Calculated properties

bare Cu(111) as against amorphous SiO2 with 4.1 × 10¹⁴ OH/cm², initial uptake of tris(dimethylamino)silane after the inhibitor (dimethylamino)trimethylsilane (100 Pa; a layer with a one-molecule gap in each cell wherever it stays), at 10 Pa precursor by transition-state theory on r2SCAN+rVV10 (no better than guessing on published processes) (remark: this method missed its lab check on sticking probabilities; first steps on ideal surfaces, not a film's selectivity; one patch of a glass that a learned potential made; the slab has a lower form; this approach missed its lab check on selectivity; uptake on Cu(111) may be too high; uptake on SiO2 is rough) -> log10 of the uptake selectivity for Cu(111) over SiO2 (ratio of rates) at 150 °C 11.1, log10 of the uptake selectivity for Cu(111) over SiO2 (ratio of rates) at 250 °C 10.4